DFT results

clean a-InGaZnO4 slab, Zn atom (bonded to 2 C, and to O and Zn of the surface) of intact adsorbed ZnMe2, coverage 0.86 per nm² by HSE06 ΔSCF on r²SCAN+rVV10 geometries (remark: its lab check passed, but had no case like this; one small patch, and a learned potential made the glass; at best metastable, as a reacted form is lower) -> Zn 2p3/2 binding energy shift relative to the substrate peak 0.83 eV